crystal & system & functional & remark & ΔE$_{ZPE}$ (coadsorption of both molecules, before reaction) [eV] \\
\hline
a-Si$_{2}$N$_{2}$O (1.7 NH$_{2}$ nm⁻², 3.4 OH nm⁻², 3.4 NH nm⁻²) & etch step (*NH)(*O)Si(OH)2 + H2O(g) + H2O(g) → (*NH)Si(OH)3 + *OH + H2O(g) (H2O breaking the Si-O back bond, with a second H2O as the proton's relay; once the site has reacted with 1 H2O), at the silicon atom originally bound to oxygen at 1.62, 1.63 and 1.66 Å and to nitrogen at 1.71 Å, with the 1.66 Å bond being cleaved, 1.18 nm² slab model & r2SCAN+rVV10 & one patch of a glass that a learned potential made; one site of one small amorphous model; the surface is metastable, as it has a lower form & 0.22 \\